When a neutral vacant C site (next to 2 Hf and 4 Ti) in TiHf2C3 (I4/mmm) (cell size N_atoms = 30) is calculated with GGA-PBEsol, the average displacement of first-nearest-neighbor atoms away from the defect site is 0.119 angstrom and the displacement d_max of the most displaced host atom is 0.153 angstrom. We ran GGA-PBEsol on neutral Si on the Sn site in SnSiO4 (Cmmm) (biaxially strained by -1.5% in the (010) plane (tetragonal {110}), cell of 24 atoms) and found that its average displacement of first-nearest-neighbor atoms away from the defect site is -0.160 angstrom and its displacement d_max of the most displaced host atom is 0.228 angstrom. We ran GGA-PBEsol on a neutral vacant Ga site (site 1 of 3) in AlGa3O6 (Cm) (cell size N_atoms = 30) and found that its average displacement of first-nearest-neighbor atoms away from the defect site is 0.168 angstrom and its displacement d_max of the most displaced host atom is 0.339 angstrom. We ran GGA-PBE on a neutral W vacancy (site 2 of 3) in W3MoO12 (P4mm) (32-atom cell) and found that its average displacement of first-nearest-neighbor atoms away from the defect site is -0.374 angstrom and its displacement d_max of the most displaced host atom is 1.775 angstrom.